DFT results

ordered In0.5Ga0.5P0.5Sb0.5 (P3m1), +0.5% (0001) biaxial strain | PET-OMat-S (machine-learned potential) | volume: 28 Å³ per atom
ordered Sn0.5Ge0.5Se0.75Te0.25 (P4/mmm), 2 GPa | PBEsol | volume: 24 Å³ per atom